Computed values

We ran SOGGA on the (001) facet of CsAlSe₂ (C2/c) (11.1 Å film) and found that its calculated direct band gap is 2.545 eV.
We ran HISS on the (100) facet of Nb₂TiMoC₄ (I-4m2) (6.6 Å film) and found that its calculated E_gap is 0.00 eV.